First-principles data

| formula | case | functional | remark | result |
|---|---|---|---|---|
| pair of neutral Cr and Sn atoms in vacuum | lowest state found, referenced to the free atoms | scalar-relativistic MP2 | not checked against measurements; less sure, as one determinant describes the pair poorly | interaction energy (1.3 Å apart) 47.18 eV |
| pair of neutral Li and Hf atoms in vacuum | lowest state found, referenced to the free atoms | scalar-relativistic LDA | not checked against measurements; lacks spin-orbit coupling, which matters here | interaction energy (0.7 Å apart) 119.3 eV; interaction energy (0.8 Å apart) 74.39 eV; interaction energy (0.9 Å apart) 47.05 eV; interaction energy (1 Å apart) 29.82 eV; interaction energy (1.1 Å apart) 18.92 eV; interaction energy (1.2 Å apart) 12.05 eV |
| pair of neutral Kr and Rb atoms in vacuum | lowest state found, referenced to the free atoms | scalar-relativistic Hartree-Fock | not checked against measurements | interaction energy (2.2 Å apart) 5.011 eV; interaction energy (2.4 Å apart) 2.722 eV; interaction energy (2.6 Å apart) 1.488 eV; interaction energy (2.8 Å apart) 0.831 eV; interaction energy (3 Å apart) 0.484 eV; interaction energy (3.25 Å apart) 0.269 eV |
| an isolated pair of neutral Ar and Ga atoms | lowest electronic state found, relative to the separate atoms | scalar-relativistic r2SCAN | not checked against measurements | interaction energy (0.5 Å apart) 1084.6 eV; interaction energy (0.6 Å apart) 585.8 eV; interaction energy (0.7 Å apart) 335.7 eV; interaction energy (0.8 Å apart) 207.3 eV; interaction energy (0.9 Å apart) 135.3 eV; interaction energy (1 Å apart) 90.75 eV |
| an isolated pair of neutral Si and Xe atoms | lowest electronic state found, relative to the separate atoms | scalar-relativistic ωB97M-V | not checked against measurements | interaction energy (2 Å apart) 3.825 eV; interaction energy (2.2 Å apart) 1.695 eV; interaction energy (2.4 Å apart) 0.676 eV; interaction energy (2.6 Å apart) 0.197 eV; interaction energy (2.8 Å apart) -0.016 eV |
| pair of neutral Be and As atoms in vacuum | lowest state found, referenced to the free atoms | scalar-relativistic MP2 | not checked against measurements | interaction energy (1.4 Å apart) 5.220 eV; interaction energy (1.5 Å apart) 2.729 eV; interaction energy (1.6 Å apart) 1.096 eV; interaction energy (1.8 Å apart) -0.365 eV; interaction energy (2 Å apart) -0.945 eV |
| pair of neutral Ca and Ge atoms in vacuum | lowest state found, referenced to the free atoms | scalar-relativistic MP2 | not checked against measurements | interaction energy (0.2 Å apart) 11720.5 eV; interaction energy (0.25 Å apart) 7143.4 eV; interaction energy (0.3 Å apart) 4622.2 eV; interaction energy (0.35 Å apart) 3162.8 eV; interaction energy (0.4 Å apart) 2267.8 eV; interaction energy (0.45 Å apart) 1652.5 eV |
| an isolated pair of neutral As and Zr atoms | lowest electronic state found, relative to the separate atoms | scalar-relativistic CCSD(T) | not checked against measurements | interaction energy (0.4 Å apart) 3924.5 eV; interaction energy (0.45 Å apart) 2816.1 eV; interaction energy (0.5 Å apart) 2091.9 eV; interaction energy (0.6 Å apart) 1118.1 eV; interaction energy (0.7 Å apart) 631.6 eV; interaction energy (0.8 Å apart) 383.7 eV |
| an isolated pair of neutral Co and Zn atoms | lowest electronic state found, relative to the separate atoms | scalar-relativistic LDA | not checked against measurements | interaction energy (0.6 Å apart) 661.5 eV; interaction energy (0.7 Å apart) 386.8 eV; interaction energy (0.8 Å apart) 234.6 eV; interaction energy (0.9 Å apart) 141.5 eV; interaction energy (1 Å apart) 85.35 eV; interaction energy (1.1 Å apart) 51.99 eV |
| pair of neutral Mn and Ge atoms in vacuum | lowest state found, referenced to the free atoms | scalar-relativistic CCSD(T) | not checked against measurements; less sure, as one determinant describes the pair poorly | interaction energy (1.1 Å apart) 64.65 eV; interaction energy (1.4 Å apart) 16.75 eV |
| pair of neutral Ca and Mn atoms in vacuum | lowest state found, referenced to the free atoms | scalar-relativistic MP2 | not checked against measurements; far from CCSD(T), as second order isn't enough | interaction energy (1.2 Å apart) 24.34 eV; interaction energy (1.3 Å apart) 15.03 eV; interaction energy (1.4 Å apart) 9.717 eV; interaction energy (1.5 Å apart) 6.857 eV |
| pair of neutral Al and V atoms in vacuum | lowest state found, referenced to the free atoms | scalar-relativistic ωB97M-V | not checked against measurements | interaction energy (0.45 Å apart) 878.7 eV; interaction energy (0.5 Å apart) 647.7 eV; interaction energy (0.6 Å apart) 381.3 eV; interaction energy (0.7 Å apart) 244.8 eV; interaction energy (0.8 Å apart) 163.3 eV; interaction energy (0.9 Å apart) 106.4 eV |
| pair of neutral V and La atoms in vacuum | lowest state found, referenced to the free atoms | scalar-relativistic LDA | not checked against measurements | interaction energy (2.2 Å apart) -3.738 eV |
| pair of neutral N and Co atoms in vacuum | lowest state found, referenced to the free atoms | scalar-relativistic ωB97M-V | not checked against measurements | interaction energy (0.4 Å apart) 765.3 eV; interaction energy (0.45 Å apart) 548.3 eV; interaction energy (0.5 Å apart) 387.6 eV; interaction energy (0.6 Å apart) 194.7 eV; interaction energy (0.7 Å apart) 101.6 eV; interaction energy (0.8 Å apart) 54.93 eV |
| an isolated pair of neutral Mg and Os atoms | lowest electronic state found, relative to the separate atoms | scalar-relativistic CCSD(T) | not checked against measurements; lacks spin-orbit coupling, which matters here | interaction energy (1.6 Å apart) 9.092 eV; interaction energy (1.8 Å apart) 3.956 eV; interaction energy (2 Å apart) 1.256 eV; interaction energy (2.2 Å apart) -0.063 eV; interaction energy (2.4 Å apart) -0.556 eV |
| pair of neutral Ti and Hf atoms in vacuum | lowest state found, referenced to the free atoms | scalar-relativistic Hartree-Fock | not checked against measurements; lacks spin-orbit coupling, which matters here | interaction energy (1.6 Å apart) 11.12 eV; interaction energy (1.8 Å apart) 5.733 eV; interaction energy (2 Å apart) 3.262 eV |